| compound | system | theory | remark | result |
|---|---|---|---|---|
| Al cluster of 2 atoms on β-Si₃N₄(101̄0) carrying 4.5 NH₂/nm² and 4.5 NH/nm² | lowest heaped or upright form | r2SCAN+rVV10 | may include a change of the surface itself; an atom lies within the surface | minimum intra-cluster Al-Al bond length 2.54 Å; nearest-neighbor distance to a surface N atom 2.10 Å; Bader net charge on the supported cluster (positive = electron-deficient) 0.31 e; net Hirshfeld spin moment of the cluster 0.0 μ_B; binding energy of the cluster to the surface, relative to the free cluster in the same frozen geometry (positive if bound) 1.67 eV |
| supported 6-atom Al cluster on hydroxylated m-HfO₂(1̄11) bearing 2.3 terminal and 2.3 bridging OH groups per square nanometre | lowest flat-lying form | r2SCAN+rVV10 | the flat form isn't level | minimum intra-cluster Al-Al bond length 2.50 Å; nearest-neighbor distance to a surface O atom 1.83 Å; net Hirshfeld spin moment of the cluster 0.0 μ_B; binding energy of the cluster to the surface, relative to the free cluster in the same frozen geometry (positive if bound) 5.23 eV |
| 4-atom aluminum nucleus on the surface of monolayer MoTe₂ | lowest heaped or upright form | r2SCAN+rVV10 | - | minimum intra-cluster Al-Al bond length 2.55 Å; nearest-neighbor distance to a surface Te atom 2.91 Å; Bader net charge on the supported cluster (positive = electron-deficient) 0.99 e; net Hirshfeld spin moment of the cluster 1.2 μ_B; binding energy of the cluster to the surface, relative to the free cluster in the same frozen geometry (positive if bound) 1.93 eV |